Computed values

formula & space group & system & method & remark & result \\
\hline
As at the Σ7 symmetric tilt grain boundary with [0001] tilt axis and (21-30) boundary plane in hcp Ru & - & one solute atom per 0.61 nm² & RPBE & only its sign in r2SCAN was checked against measurements; the host has moments that may be an artifact & Δ(2γ_int) per solute atom in the Rice-Wang model, solute at its most stable site on either fracture surface (negative = embrittling) -1.72 eV \\
amorphous indium gallium zinc oxide with an atomic ratio of In:Ga:Zn = 3:1:2 & - & O atom (neighbours Ga at 1.87 Å (which has 4 O), Ga at 1.88 Å (4 O), Ga at 1.89 Å (4 O)), defect-free, quenched sample 7, 1 eV broadening, energy scale calibrated to ZnO's measured peak & LAK with a full core hole on r2SCAN geometries & not checked against measurements; a learned potential made the glass & O K-edge XANES peak height (absolute cross section, peak 1 of 4) 1.33 Mb; peak absorption cross section at the oxygen K edge (2nd peak out of 4) 0.70 Mb; photoabsorption cross-section σ at the 3rd of 4 O K-edge peaks 0.64 Mb; peak absorption cross section σ$_{peak}$ at the oxygen K edge (4th peak out of 4) 0.33 Mb \\
indium phosphide (InP) & - & gallium replacing phosphorus (GaP), charge -1, spin 1/2, about C1 symmetry, nucleus: In with 1 Ga at 2.52 Å and 3 P at 2.58 to 2.59 Å, 2.52 Å from the atom with the most spin & DD-PBE0 on HSE06 geometries & the isotropic part lacks core polarization & isotropic hyperfine coupling constant a$_{iso}$ for ¹¹⁵In -117 MHz; b(¹¹⁵In) (A∥ = a + 2b) -0.79 MHz \\
bilayer of SnSSe (Se-Sn-S from the bottom) on SnSSe (S-Sn-Se from the bottom) sliding from AbC AbC to AbC BcA stacking & - & sites lettered from the bottom, anions in capitals & optB86b-vdW & not checked against measurements; sensitive to the choice of valence shells & interlayer binding energy in AbC AbC stacking 20.82 meV/Å²; interlayer slip barrier from AbC AbC stacking 28.87 meV per unit cell; E$_b$ per area for sliding from AbC AbC stacking order 2.370 meV/Å²; sliding barrier relative to AbC BcA stacking 7.45 meV per unit cell; maximum lateral shear stress between the layers, starting from AbC AbC stacking 451 MPa \\
GaN(0001) at an Cl coverage of 3/4 relative to the outermost Ga atoms & - & one impact of a neutral 15 eV Ar atom, incident along the normal, aimed at a point 0.1 Å from the middle of the widest gap between the top atoms, on a line that passes 0.89 Å from Ga 0.1 Å below the top and 0.96 Å from N 0.7 Å below the top, slab at 0 K, at the moment of the greatest force on the projectile & PBEsol on r2SCAN geometries & not checked against measurements; one trajectory, not a mean & system potential energy measured from that of the unperturbed target and the free projectile 7.42 eV \\
vacancy-compensated Ba-doped Pca2₁ Hf$_{0.5}$Zr$_{0.5}$O$_2$, Ba on 6.25% of cation sites and vacancies on 3.12% of O sites & - & clamped to the polar phase's (111) plane at -2% biaxial strain, in its own lowest orientation, one quasi-random Hf15Zr15Ba2O62 cell & HSE06 on r2SCAN+rVV10 geometries & not checked against measurements & highest occupied state relative to that of the polar Pca2_1 film (anion alignment) 0.00 eV; anion-aligned conduction band edge, with the polar Pca21 film's conduction band edge as zero 0.00 eV \\
reaction AlH(CH3)2* → Al(CH3)2* + H* on Al-terminated γ-TiAl(110) precovered with 7.3 Br per nm² & - & 1.37 nm² cell & rev-vdW-DF2 & this method missed its lab check on clean surfaces' barriers; the layer has a lower arrangement that the search missed; the barrier may be too high, as the path starts above the reactants' lowest state; the saddle has no imaginary mode on a rigid slab; the surface itself rearranges; may include a further rebuilding of the surface; it binds differently on the clean surface & transition-state destabilisation relative to the clean surface, both energies referenced to the gas (positive = less stable) 0.93 eV \\
amorphous phosphosilicate with a 1:8 phosphorus-to-silicon atom ratio (represented by Si$_{32}$P$_4$O$_{74}$) & - & reaction P=O + HCl → P(Cl)-OH of one molecule with one P=O bond, at one 1.45 Å bond picked as typical, with the attacked P bonded to O at 1.45, O at 1.55, O at 1.55 and O at 1.59 Å, and the double bond's O to 1 P & r2SCAN+rVV10 & this method missed its lab check on reaction energies; the glass is a bond-switching model & overall reaction energy from the free gas molecule and guest-free glass to the product (negative if downhill) 0.91 eV \\
a shorted capacitor of polar (Pca21) ZrO2 (001) between Al(110) electrodes & - & 8 cation planes thick, fcc Al strained to fit the film, abrupt single-domain model, polarization counted from cubic fluorite, polarized from bottom to top, with one O moved from the film's outermost layer into the electrode at the bottom interface, one per 80 Å², neutral cell & LDA on r2SCAN+rVV10 geometries & the same calculation in r2SCAN+rVV10 missed its lab check; the electrode is strained by up to 6.5%; an electrode reconstructed & energy change on moving that oxygen atom into the electrode 0.72 eV \\
aqueous-phase hydrolytic cleavage of the Si–F bond of Si(OH)$_3$-F with H$_3$O⁺ as the acid & - & no further explicit waters, etchant at 1 mol/L, associative path & DLPNO-CCSD(T)/CBS//B3LYP-D4 plus ωB97M-V/SMD solvation & this method missed its lab check; with so few waters the separated reactants lie too high, so the etchant seems too reactive & ΔG$_{RC}$ relative to isolated reactants (T = 25 °C) 6.8 kJ/mol; G(TS1) − G(separated reactants) for Si–O bond formation with H transfer at 25 °C 54.2 kJ/mol; free energy ΔG of the reaction intermediate referenced to infinitely separated reactants (adduct, 25 °C) 31.1 kJ/mol; Gibbs free energy ΔG at 25 °C of the second transition state, in which the Si–F bond breaks and H is transferred, referenced to infinitely separated reactants 153.4 kJ/mol; free energy of the product complex with respect to the isolated reactants at 25 °C 86.4 kJ/mol \\
gaseous SiF3I & - & name: trifluoroiodosilane & binary-encounter-Bethe (BEB) theory on Hartree-Fock orbitals with an ωB97M-V threshold & this method missed its lab check & peak value of the total electron ionisation cross-section Q$_{ion}$ 9.19 Å² \\
the reaction RuCl2(CO)3* + Al* → RuCl(CO)3* + AlCl* on Al-terminated RuAl(100) precovered with 14.9 Al per nm² & - & 1.61 nm² cell & harmonic transition-state theory on r2SCAN+rVV10//rev-vdW-DF2 & the same calculation in rev-vdW-DF2 missed its lab check on clean surfaces' barriers; the surface itself rearranges; it may split as it lands; the layer is metastable; no saddle was found on the path; may be too fast, as any rise to the separated fragments isn't counted & base-10 logarithm of the per-site forward rate constant in s⁻¹ at 200 °C and unit coverages 9.1; base-10 logarithm of the per-site forward rate constant in s⁻¹ at 300 °C and unit coverages 9.9; base-10 logarithm of the per-site forward rate constant in s⁻¹ at 400 °C and unit coverages 10.4 \\
HZO (HfZrO$_4$) & Pc & complex formed by magnesium replacing hafnium and tungsten replacing hafnium (MgHf–WHf), polar orthorhombic phase, Hf and Zr in alternate (001) planes, charge -1, spin 1/2, about C1 symmetry, nucleus: Zr with 7 O at 2.02 to 2.26 Å, 3.44 Å from the atom with the most spin & PBEsol on HSE06 geometries & hardly checked against measurements for such a metal; the isotropic part lacks core polarization & ⁹¹Zr anisotropic hyperfine coupling constant b (A∥ = a + 2b) 0.56 MHz \\
Cl_O in amorphous In-Ga-Zn-O (In:Ga:Zn = 1:1:2) & - & mean over sites & HSE06 (relaxed in HSE06) & a learned potential made the glass; not checked against measurements; the sites that gave a value needn't be typical & energy of reaction of ½Cl$_2$ with the oxygen vacancy of charge 0 to give a filled site of charge +1 (Fermi level at the bottom of the conduction band, negative if energetically favourable) -1.66 eV \\
fluorinated ZnO(10-10) in the wurtzite structure, 11.9×10¹⁴ F/cm² & - & ligand transfer F* + In(CH3)3 → CH3* + InF(CH3)2, which hands CH3 to a top Zn atom (originally bonded to 4 F and 1 O), 1.34 nm² cell & HSE06-D3(BJ)//r2SCAN+rVV10 & not checked against measurements; the surface is metastable, as it has a lower form & E(most strongly bound state found) − E(separated reactants) -1.70 eV; reaction energy from the most stable bound state found to the separated products 2.03 eV \\
amorphous indium gallium zinc oxide with an atomic ratio of In:Ga:Zn = 1:2:1 & - & O atom (bonded to 2 Ga and 1 Zn; 2.81 Å from the defect) at interstitial H (charge -1; as H on metal; nearest metals Zn at 1.6 Å, Ga at 1.9 Å, Ga at 3.0 Å, Ga at 3.1 Å and Ga at 3.2 Å) & DFT-r2SCAN & not checked against measurements; a learned potential made the glass; usually not the lowest form at this charge; without the cell's charged background, about 0.2 eV higher per unit of positive charge; with the core hole its sign may differ & initial-state contribution to the O 1s binding energy shift from the average over O atoms in the defect-free film 0.01 eV; O 1s binding energy shift without final-state effects, relative to the same atom in the absence of the defect -0.09 eV \\
rhombohedral lanthanum aluminate & R-3c & copper replacing aluminum (CuAl), net spin 2 μB at charge 0 and 1 μB at charge -1 & DFT-HSE06 & such energies were too low in their lab check & vertical emission energy for radiative electron capture at charge state 0 2.45 eV; vertical photoionisation energy for electron release from charge state -1 4.55 eV; E$_{em}$^vert (h⁺ capture, initial q = -1) 0.91 eV; Franck-Condon photoionization energy for hole release from charge 0 3.02 eV \\
(100) face of β-ZrF$_4$ & - & ligand transfer F* + Ga(CH3)3 → CH3* + GaF(CH3)2, which hands CH3 to a top Zr atom (originally bonded to 6 F), 1.54 nm² cell & transition-state theory on HSE06-D3(BJ)//r2SCAN+rVV10 & r2SCAN+rVV10 missed its lab check on barriers; a higher saddle may lie on the way; a lower path may exist; the products lie above the transition state & log10 of the pseudo-first-order rate constant in s⁻¹ per free site, from the gas at 1 Torr and 250 °C 4.4; log10 of the pseudo-first-order rate constant in s⁻¹ per free site, from the gas at 1 Torr and 350 °C 3.5; base-10 logarithm of the forward rate constant in s⁻¹ at 150 °C, with the adsorbed state as the initial state 10.6; base-10 logarithm of the forward rate constant in s⁻¹ at 250 °C, with the adsorbed state as the initial state 10.9; base-10 logarithm of the forward rate constant in s⁻¹ at 350 °C, with the adsorbed state as the initial state 11.1 \\
the transition state in the aqueous cleavage of the W-O bond of WO2(OH)-OWO2OH (a cluster model of WO3) by OH⁻ & - & 6 further explicit waters, etchant at 1 mol/L, hydrolysis; at this point: W-O breaks & ωB97M-V/SMD//B3LYP-D4 & - & IAO atomic charge on the departing O atom -0.73 e \\
amorphous indium gallium zinc oxide with an atomic ratio of In:Ga:Zn = 5:1:3 & - & O atom (neighbours Ga at 1.89 Å (which has 4 O), Zn at 2.02 Å (4 O), In at 2.24 Å (6 O), In at 2.35 Å (5 O); 3.54 Å from the defect) at an O vacancy with one H 3.7 Å away (charge +1; as H on metal; the missing O was bonded to 3 In and 1 Zn; the metals nearest to the vacant site are Zn at 1.6 Å, In at 2.1 Å, In at 2.6 Å, Zn at 3.0 Å and In at 3.0 Å) & DFT-r2SCAN & not checked against measurements; a learned potential made the glass; without the cell's charged background, about 0.2 eV higher per unit of positive charge; with the core hole its sign may differ & initial-state contribution to the O 1s binding energy shift from the average over O atoms in the defect-free film 0.09 eV; O 1s binding energy shift without final-state effects, relative to the same atom in the absence of the defect 0.73 eV \\
uncovered (110) face of tantalum & - & C atom (in C8H10O2Ru; bonded to 3 H and C; one of 2 alike) of the adsorbed product of the step Ru(dmbd)(CO)3 → Ru(dmbd)(CO)2* + CO* (dmbd = 2,3-dimethylbutadiene), coverage 0.81 per nm² & PBEsol ΔSCF on r2SCAN+rVV10 geometries & not checked against measurements; the product may have lower forms; a charge-transfer final state, so the main line may lie higher & core-level C 1s binding-energy shift (relative to C bonded to 3 H and C in gaseous Ru(dmbd)(CO)3, after adding the adsorbate-free surface's work function) -1.43 eV \\
bare Ir(111) & - & band of the symmetric Ir-Al stretch of Al bonded to two C and three Ir (one mode per cell) at the reacting site before the step Cl* + AlMe2* → AlMe2Cl (earlier: AlMe2Cl monomer dissociates at its bond to Cl), 1.0 nm² cell & r2SCAN+rVV10 & such values missed their lab check in r2SCAN+rVV10 & harmonic vibrational wavenumber ν̃ 307 1/cm; harmonic wavenumber with deuterium substituted for hydrogen 291 1/cm \\
polar orthorhombic (Pca21) Hf0.5Zr0.5O2 with Al on 3.12% of the cation sites, Sc on 3.12% of the cation sites and compensating vacancies on 1.56% of the O sites & - & stress-free, one quasi-random Hf15Zr15AlScO63 cell, uniform polarization reversal through the tetragonal structure & r2SCAN+rVV10 & - & anion switching displacement relative to the cations (mean) 0.522 Å; effective charge of an anion over its travel -1.95 e \\
amorphous In-Zn oxide (In:Zn = 1:5) & - & O atom (bonded to 4 Zn; 2.97 Å from the defect) (the higher in coupling of 2 such) at an O vacancy holding one H (charge +1; as H on metal; the missing O was bonded to 4 Zn; nearest metals Zn at 1.9 Å, Zn at 2.0 Å, Zn at 2.0 Å, Zn at 2.6 Å and In at 3.0 Å) & DFT-r2SCAN & such values missed their lab check; a learned potential made the glass & ¹⁷O NMR quadrupolar coupling parameter C_Q 1.27 MHz; quadrupole asymmetry parameter η 0.64 \\